DFT results

Formula; Space group; Case; Theory; Remark; Result
amorphous Ga-Zn oxide (Ga:Zn = 1:1); -; "O atom (neighbours Ga at 1.94 Å (which has 4 O), Zn at 2.01 Å (4 O), Zn at 2.04 Å (4 O), Ga at 2.14 Å (4 O); 2.61 Å from the defect) at an O vacancy (charge 0; the missing O was bonded to 3 Ga; nearest metals Ga at 1.6 Å, Ga at 1.7 Å, Ga at 2.4 Å, Zn at 3.0 Å and Zn at 3.4 Å)"; r2SCAN with half a core hole; "such values missed their lab check; a learned potential made the glass"; "oxygen K-edge absorption threshold shift ΔE relative to the same atom in the absence of the defect -0.21 eV; O K-edge XANES centroid shift (same atom, with defect minus without) -0.24 eV"
an O vacancy near the interface of monoclinic ZrO2(001) on amorphous SiO2; -; 6.2 Å into the amorphous SiO2 from interface 2, at a site bonded to 2 Si; TASK; "one site in one model; includes a wider rearrangement of the stack; not converged with the cell's size; the same calculation in HSE06 missed its lab check"; effective electron correlation energy, U_eff, of the defect in charge state +1 -0.56 eV
dissociation of adsorbed Al(CH₃)₃ into adsorbed Al(CH₃)₂ and CH₃ on Al-terminated Al₃Ti(110) with 15.0 preadsorbed F atoms per nm²; -; surface cell area 1.4 nm²; RPBE//rev-vdW-DF2; "the layer has a lower arrangement that the search missed; the saddle has no imaginary mode on a rigid slab; the surface itself rearranges; may include a further rebuilding of the surface; any barrier to entering the layer is left out; the saddle is mainly another motion than the bond's breaking"; ETS − E(gas-phase reactant) 0.70 eV
perovskite LaLuO3; -; (111) film at 0% biaxial strain, space group Pnma; DD-PBE0 on r2SCAN+rVV10 geometries; "not checked against measurements; 4f levels left out"; computed VBM–CBM gap 7.0 eV
a single Sn adatom on monolayer h-BN; -; -; HSE06//r2SCAN+rVV10; the same calculation in r2SCAN+rVV10 missed its lab check on barriers; Ed (hopping, easiest direction) 0.163 eV
bare β-Si₃N₄ (0001) surface; -; "C atom (bonded to N and 3 C; C-N 1.48 Å, C-C 1.54 to 1.57 Å) of intact adsorbed W(NtBu)2(NMe2)2, surface concentration Γ = 0.67 nm⁻²"; HSE06 ΔSCF on r2SCAN+rVV10 geometries; "its lab check passed, but had no case like this; the surface is metastable, as it has a lower form; partly dissociated, with a bond stretched by over 18%"; C 1s binding energy (referenced to the vacuum level of the adsorbate-free surface, calibrated to one measured line) 292.60 eV
Ga-Zn-O in the amorphous phase (Ga:Zn at. ratio 1:2); -; "H atom (neighbours Zn at 1.66 Å (which has 3 O), Zn at 1.69 Å (3 O); nearest O at 2.62 and 2.68 Å) at an O vacancy holding two H (charge 0; as two H on metals; the missing O was bonded to 1 Ga and 3 Zn; nearest metals Ga at 1.7 Å, Zn at 2.2 Å, Zn at 2.4 Å, Zn at 2.5 Å and Zn at 3.3 Å)"; DFT-r2SCAN; "such values missed their lab check, which had only other elements; a learned potential made the glass; includes a lasting rearrangement of the glass"; "²H quadrupole coupling C_Q (eQV_zz/h) -0.043 MHz; EFG asymmetry parameter η 0.80"
hexagonal lanthanum(III) oxide; -; N at the O position, spin-polarized, total moment 1 μB at charge state +4 and 2 μB at charge state +3, not the lowest-energy structure but a metastable one at charge state +4; DFT-HSE06; "may be a broken-symmetry spin state; one charge is never the lowest (negative U); the host also self-traps holes; such energies were too low in their lab check"; vertical excitation energy from the VBM to the defect level, initial charge state +4 1.25 eV
bare α-Al₂O₃(0001) slab; -; "band of the C-H stretch of CH3 bonded to N (the lower in wavenumber of 2 such; 4 modes per cell) at the reacting site after the step SiMe2(NMe2)2 → SiMe2(NMe2)* + NMe2*, cell area 1.4 nm²"; r2SCAN+rVV10; "not checked against measurements; other bonds also changed, which the equation doesn't show; the product may have lower forms"; infrared intensity I⊥ (per cell, field perpendicular to the surface plane) 120 km/mol
reaction intermediate of ZrCl₄ + BBr₃ → ZrBrCl₃ + BBr₂Cl (ligand exchange, gas phase); -; singlet, with both the reactant and the product bonds; PW6B95-D3(BJ)//ωB97X-D3(BJ); not checked against measurements; 298 K enthalpy referenced to the isolated reactants -28.8 kJ/mol
amorphous SiO₂ with a surface OH density of 4.1 nm⁻²; -; "reaction O-H* + O-Ta(NtBu)(NMe2)2* → (O)2Ta(NtBu)(NMe2)* + HNMe2 (later ligand exchange; following O-H* + Ta(NtBu)(NMe2)3 → O-Ta(NtBu)(NMe2)2* + HNMe2; the grafted Ta is bonded to one O of the surface), 1.45 nm² supercell"; RPBE//r2SCAN+rVV10; "not checked against measurements; may be largely strain; one patch of a glass that a learned potential made"; "energy of the separated products relative to the initial state -0.40 eV; ΔE_rxn to the adsorbed products, prior to product desorption -0.35 eV; gaseous product desorption energy -0.05 eV"
acetic acid adsorbed on hydroxylated monoclinic ZrO2(-111), with 2.3 terminal OH, 2.3 bridging OH and 2.3 H2O per nm²; -; coverage 0.75 per nm², intact; ωB97M-V//r2SCAN+rVV10; "not checked against measurements; at best metastable, as a reacted form is lower in r2SCAN+rVV10"; adsorption energy E_ads (negative = exothermic) -1.42 eV
wurtzite BeO with Zn on 33.3% of the cation sites; -; stress-free, one quasi-random Be32Zn16O48 cell, lowest unconstrained path found for polarization reversal in 48 formula units; r2SCAN+rVV10; not checked against measurements; switching barrier Eb 42.2 meV per formula unit
Ni2Al3; P-3m1; Ca migration by the vacancy mechanism, on Al's site, paired with a vacancy of Al; DFT-r2SCAN; -; "Bader charge on Ca at the saddle point 1.21 e; m_Ca at the TS 0 μ_B; relaxation volume at the saddle point 9.8 Å^3; minimum Ca-Ni distance at the transition state 2.52 Å; minimum Ca-Al distance at the transition state 2.81 Å"
CH₃OH* → CH₂OH* + H* on Cp-precovered Rh(111) (1.9 Cp/nm²); -; surface cell area 1.57 nm²; optB88-vdW//rev-vdW-DF2; not checked against measurements; energy of reaction with all species adsorbed separately 0.00 eV
reactant adduct in the vapor-phase protolysis step Ir(CH₃O)F₅ + CH₃OH → Ir(CH₃O)₂F₄ + HF; -; 2S + 1 = 4; ωB97M-V//ωB97X-D3(BJ); "not checked against measurements; strong spin-orbit coupling is left out"; 298 K enthalpy referenced to the isolated reactants -36.5 kJ/mol
(2×1)-reconstructed Ge(100) surface with each dimer atom capped by a single Cl; -; "etch step (*Ge)GeCl3 + HF(g) → *GeH + GeCl3F(g) (HF breaking the last Ge-Ge back bond; once the site has reacted with 2 Cl2), 1.28 nm² surface cell"; r2SCAN+rVV10; "not checked against measurements; includes the strain of a crowded layer; may include the relief of strain in an etched pit"; ΔE (separated reactants → separated products) -1.34 eV
Mo₃Al; Pm3̄n; vanadium at the Mo position; PBEsol on r2SCAN geometries; not checked against measurements; dissolution energy of V with elemental bulk V and Mo as reference states -0.14 eV
strontium titanium oxide (SrTiO₃); Pm3̄m; (100) slab, cubic perovskite structure, 15.6 Å slab, relaxed in the 1×1 cell, cut between atomic planes 1.95 Å apart, with Sr and O outermost on one side and Ti and O on the other, on the side cut with Sr and O outermost, for the Sr atom 0.21 Å below the outermost atom; DFT-r2SCAN; "in r2SCAN the structure is unstable, or nearly so, even before it's strained; may depend on the slab's thickness"; "out-of-plane displacement Δz from the bulk site (positive outward) -0.20 Å; in-plane shift Δr∥ from the bulk lattice site 0.00 Å; Bader effective charge Q 1.61 e; shortest strontium-oxygen distance 2.615 Å"
platinum dialuminide (PtAl₂); Fm3̄m; Ta at the Pt position, element-rich limits at μi = μi(pure element) or where a vacancy formation energy reaches zero, other compounds neglected; optB86b-vdW on r2SCAN geometries; not checked against measurements; "heat of solution of bulk tantalum at the Pt-rich limit 4.93 eV; heat of solution of bulk tantalum at the Al-rich limit 2.28 eV"
indium(III) phosphide (InP); F4̄3m; P-site Ge at the 30° In-core Shockley partial, Burgers vector 1/6⟨112⟩, line along ⟨110⟩, glide plane (111), core structure: glide set, with its core atoms paired along the line, one defect per 16.7 Å of line; DFT-r2SCAN; not checked against measurements; (0/-1) transition level above the bulk valence band maximum for the defect in bulk material 0.12 eV
cassiterite (stannic oxide); -; N-N pair (N_O–N_O), charge +1, spin 1/2, about C1 symmetry, nucleus: Sn with 5 O at 2.03 to 2.08 Å and 1 N at 2.13 Å, 2.13 Å from the atom with the most spin; DFT-HSE06; "this charge is never the stable one; the isotropic part lacks core polarization"; "isotropic ¹¹⁹Sn hyperfine coupling constant A_iso 331 MHz; ¹¹⁹Sn dipolar hyperfine coupling T (A∥ = a_iso + 2T) 8.94 MHz"
pentatitanium trisilicide (Ti₅Si₃); P6₃/mcm; B bound to the Ti vacancy, the lowest of the inequivalent Ti sites, B next to 1 Si and 8 Ti, one Si atom moved from its own site to a site of Ti, including the vacancy's formation, B taken from α-rhombohedral B, removed Ti referred to the pure element; DFT-r2SCAN; "not checked against measurements; a site further from the vacancy may bind it more"; solution energy without ZPE correction 2.89 eV
(OH + H)/Si₀.₅Ge₀.₅(100) (one Si–OH and one Ge–H per dimer, alternate sides of the row); -; etch step (*Ge)2(*GeH)Si(OH) + HF(g) + H2O(g) → (*Ge)(*GeH)SiF(OH) + *GeH + H2O(g) (HF breaking the Si-Ge back bond, with H2O as the proton's relay), fourfold-coordinated Si, initially 1.66 Å from O and 2.39/2.39/2.46 Å from its Ge neighbors, 2.39 Å bond dissociates, 1.22 nm² simulation cell; transition-state theory on HSE06-D3(BJ)//r2SCAN+rVV10 with a ωB97M-V cluster correction; "r2SCAN+rVV10 missed its lab check on barriers; a lower path may exist; one random arrangement of the alloy"; "log10 of the rate constant in s⁻¹ for reaction from the adsorbed state at 25 °C -17.0; log10 of the rate constant in s⁻¹ for reaction from the adsorbed state at 250 °C -4.5; log10 of the rate constant in s⁻¹ for reaction from the adsorbed state at 600 °C 2.2"
amorphous multicomponent oxide with In, Ga and Zn cations in a mole ratio of 2:1:3; -; "O atom (bonded to 2 In and 2 Zn; 3.30 Å from the defect) at interstitial H (charge +1; as a hydroxyl; nearest metals Ga at 2.5 Å, In at 2.5 Å, Ga at 2.8 Å, Zn at 2.9 Å and In at 2.9 Å)"; LAK on r2SCAN geometries; "such values missed their lab check; a learned potential made the glass"; nuclear quadrupole coupling constant C_Q of ¹⁷O -2.46 MHz
crystalline silicon (Fd-3m) doped to 1.5×10²¹ cm⁻³ with substitutional beryllium (3.12 atomic percent); -; periodically doped with neutral impurities, r2SCAN cell parameters from before doping, excluding SOC; HSE06 on r2SCAN geometries; not checked against measurements; dopant scattering strength for holes 0.32 eV from the band edge at scattering vector 0.82 Å⁻¹, as rms matrix element times cell volume 130 eV Å³
ordered Hf₀.₅Zr₀.₅O₂; Pc; F at the O position, O site, 1 Hf + 2 Zr neighbours at a mean 2.11 Å, net moment 0 μB at charge +1 and 1 μB at charge 0, metastable form at charge +1; DFT-HSE06; -; "mass-weighted structural difference ΔQ = (Σ mi ΔR_i²)^½ between charge states +1 and 0 1.95 amu^½ Å; largest single-atom relaxation between charge states +1 and 0 0.19 Å"
In atom occupying an Ti site in amorphous Ti₃₈B₂₅N₃₇; -; averaged over sites; DFT-r2SCAN; a learned potential made the glass; "q_Bader(In) 1.10 e; atoms-in-molecules (AIM) volume of In 15.4 Å^3; magnetic moment of In 0 μ_B; distance between In and the closest atom 2.15 Å"
bond scission in Mo(NH₃)(CO)₆* to give Mo(CO)₆* and NH₃* on a β-Mo₂N(001) slab terminated by Mo and N atoms; -; -; harmonic transition-state theory on r2SCAN+rVV10//rev-vdW-DF2; "the same calculation in rev-vdW-DF2 missed its lab check on barriers; the program warned about an electronic state; only an estimate, as no saddle converged"; 300 °C reverse rate constant per site at unit coverages, log10(k/s⁻¹) -9.7
amorphous Si2N2O with 1.7 NH2, 3.4 OH and 3.4 NH per nm²; -; etch step (*N)(*O)2Si(NH2) + HF(g) → (*N)(*O)SiF(NH2) + *OH (HF breaking the Si-O back bond, with a neighbouring group of the surface as the proton's relay), at the Si that starts bonded to O at 1.63, O at 1.64, N at 1.71 and N at 1.72 Å, whose 1.63 Å bond breaks, 1.18 nm² cell; rev-vdW-DF2//r2SCAN+rVV10; "r2SCAN+rVV10 missed its lab check on barriers; its edge-sharing tetrahedra may be unusually reactive; one patch of a glass that a learned potential made; one site of one small amorphous model; the surface is metastable, as it has a lower form"; "Ea (from the adsorbed state) 1.65 eV; transition state energy ETS referenced to the free reactants 0.71 eV; Ea,rev 0.95 eV"
initially bare TiN(100), then modified (added Cl: 1.4 per nm²); -; recoil ejection of TiCl from the surface, kick along the outward normal to the group TiCl as a whole, which has 5 Ti-N bonds to the surface and whose Ti lies 2.35 Å below the highest atom, 0.71 nm² cell at 0 K, one trajectory after a recoil of 8.739 eV; r2SCAN molecular dynamics; -; "peak force opposing TiCl ejection 4.27 eV/Å; TiCl rise at max. force 1.28 Å; emission angle θ with respect to the surface normal as the TiCl comes clear 10 degrees; surface-parallel component of the TiCl translational energy at escape 0.01 eV; internal kinetic energy E_kin,int of TiCl on clearing the surface 0.09 eV; lattice kinetic energy as the departing TiCl clears the slab 0.76 eV"
diamond (carbon); -; substitutional Sc atom, charge 0, spin 1/2, about Cs symmetry, nucleus: C with 4 C at 1.49 to 1.58 Å and 1 Sc at 2.45 Å, 1.49 Å from the atom with the most spin, mean of 4 alike; DFT-HSE06; -; "principal ¹³C hyperfine coupling constant of smallest magnitude -10.1 MHz; middle principal component of the carbon-13 HFC tensor (ordered by magnitude) -13.6 MHz; largest-magnitude principal value of the ¹³C hyperfine tensor -14.9 MHz; core-polarization contribution to the ¹³C isotropic hyperfine coupling constant 0.80 MHz"